Computed values

Calculations on a C atom (in a molecule with no bond to the surface; bonded to 3 H and N; one of 4 alike) of intact adsorbed SiH2(NMe2)2 on α-cristobalite SiO$_{2}$(101) slab with single (Q3) silanols at a coverage of 4.9 nm⁻² (at a coverage of 0.61/nm²) with PBEsol ΔSCF on r2SCAN+rVV10 geometries (remark: its lab check passed, but had no case like this) yield a core-level C 1s binding energy (from the vacuum level of the adsorbate-free surface, calibrated to one measured line) of 291.60 eV.

Calculations on a C atom (in C5HF6O2; bonded to O and 2 C; one of 2 alike) of reacted hexafluoroacetylacetone (enol) (split into C5HF6O2 (on Hf) and H (on O)) on monoclinic HfO$_{2}$(001) after amination, with bridge-bonded NH$_{2}$ at 3.8 nm⁻² and bridge-bonded OH at 3.8 nm⁻² (at a coverage of 0.95/nm²) with r2SCAN ΔSCF on r2SCAN+rVV10 geometries (remark: its lab check passed, but had no case like this; the surface is metastable, as it has a lower form; other products may be lower; less sure, as electrons probably drifted into a level that the hole pulls down) yield a core-level C 1s binding energy (from the vacuum level of the adsorbate-free surface, calibrated to one measured line) of 291.94 eV.